DFT results

Calculations on Nb₂Ti₂BaO₆ in I4/mmm (temperature: 300) with HSE06 yield a τ_4ph⁻¹/τ_tot⁻¹ for heat-carrying phonons at T = 300 K (HSE06, Boltzmann equation) of 6.1 % and a MFP below which phonons contribute 50% of κ_lat at 300 K (HSE06, BTE) of 50.9 nm. With HSE06, we obtain for FeCu₂I₄ in I-42m (temperature: 300) a τ_4ph⁻¹/τ_tot⁻¹ for heat-carrying phonons at T = 300 K (HSE06, Boltzmann equation) of 26.3 % and a MFP below which phonons contribute 50% of κ_lat at 300 K (HSE06, BTE) of 44.8 nm. Calculations on AlAsO₃ in R-3 with HSE06+D3 yield a τ_4ph⁻¹/τ_tot⁻¹ for heat-carrying phonons at T = 300 K (HSE06, Boltzmann equation) of 2.0 %, a MFP below which phonons contribute 50% of κ_lat at 300 K (HSE06, BTE) of 158.5 nm and a HSE06-BTE average κ_lat at 300 K with no isotope scattering of 37.25 W m⁻¹ K⁻¹.